DFT results

According to BEEF-vdW on rev-vdW-DF2 geometries, an ordered monolayer of the alkyne C14H26 (R-C≡CH → RCC* + ½ H2, R = dodecyl) on bare Mo(110) (3.58 molecules per nm², 1 per cell) (remark: this kind of calculation missed its lab check; such changes were mostly too negative) has a change in work function on coating of -0.72 eV.

According to HSE06, the C_O-Liᵢ associate in baddeleyite-type HfO₂ (global-minimum configuration found for each charge state) (remark: the supercell may bias an open shell's anisotropy; not checked against measurements) has a transition level above the valence band top at a hydrostatic volume change of -1.5% (0/-1) of 2.875 eV, a transition level above the valence band top at a hydrostatic volume change of +1.5% (0/-1) of 2.800 eV, a transition level above the valence band top at -2% biaxial strain in the (001) plane (0/-1) of 2.976 eV, a transition level above the valence band top at +2% biaxial strain in the (001) plane (0/-1) of 2.820 eV, a transition level above the valence band top at -1% strain under uniaxial stress along [100] (0/-1) of 2.888 eV and a transition level above the valence band top at +1% strain under uniaxial stress along [100] (0/-1) of 2.769 eV.